Relaxed structures from a DFT study of the aqueous cleavage of the Ge-Si bond of Ge(SiH3)(OH)2-SiH3 (a cluster model of SiGe) by OH⁻; no further explicit waters

They can include metastable forms and fragments. Learned potentials proposed many of the starting structures.

The reactants' complex (1 Ge, 9 H, 3 O and 2 Si atoms, charge -1, singlet), relaxed in B3LYP-D4 in a continuum of water:
15
pbc="F F F"
O 1.93 -1.23 -0.454
Ge 0.458 -0.297 0.208
O -0.664 -1.426 0.931
Si 1.356 1.237 1.844
Si -0.382 0.698 -1.823
O -2.769 -1.914 -0.499
H 2.427 -1.649 0.266
H -1.942 -1.705 0.065
H 2.032 0.483 2.935
H 2.348 2.163 1.232
H 0.269 2.054 2.447
H -1.674 1.387 -1.561
H 0.575 1.702 -2.364
H -0.604 -0.341 -2.864
H -3.361 -1.161 -0.36

The products' complex (1 Ge, 9 H, 3 O and 2 Si atoms, charge -1, singlet), relaxed in B3LYP-D4 in a continuum of water:
15
pbc="F F F"
O 1.546 -2.376 1.762
Ge 0.454 -1.212 0.851
O -0.837 -2.024 0.059
Si 1.966 0.177 -0.399
Si -2.015 1.386 -1.33
O -0.156 -0.224 2.29
H 1.043 -3.147 2.069
H -1.623 1.448 0.099
H 1.403 1.546 -0.518
H 2.176 -0.379 -1.76
H 3.274 0.254 0.301
H -3.266 0.601 -1.469
H -2.237 2.763 -1.838
H -0.933 0.742 -2.113
H -0.795 0.444 1.995

An intermediate (1 Ge, 9 H, 3 O and 2 Si atoms, charge -1, singlet), relaxed in B3LYP-D4 in a continuum of water:
15
pbc="F F F"
O 0.94 1.288 1.526
Ge 0.208 0.223 0.188
O 1.35 -1.307 0.802
Si 1.28 0.186 -1.962
Si -1.862 -0.865 0.752
O -0.759 1.846 -0.462
H 1.566 0.738 2.023
H 1.067 -1.622 1.674
H 2.069 1.435 -2.156
H 0.269 0.131 -3.054
H 2.205 -0.964 -2.151
H -2.827 0.1 1.35
H -2.497 -1.42 -0.477
H -1.692 -1.993 1.711
H -1.317 2.223 0.235

An intermediate (1 Ge, 9 H, 3 O and 2 Si atoms, charge -1, singlet), relaxed in B3LYP-D4 in a continuum of water:
15
pbc="F F F"
O 0.278 -1.749 2.479
Ge -0.425 -0.991 0.993
O -2.026 -1.792 0.714
Si 0.854 -1.214 -1.014
Si 0.16 2.649 -0.893
O -0.714 0.661 1.609
H 0.476 -2.69 2.347
H -2.613 -1.721 1.485
H 1.231 -2.642 -1.156
H 2.065 -0.372 -0.893
H 0.016 -0.789 -2.157
H -0.341 4.09 -0.978
H -0.115 2.273 -2.347
H 1.645 2.961 -1.064
H -0.491 1.326 0.876
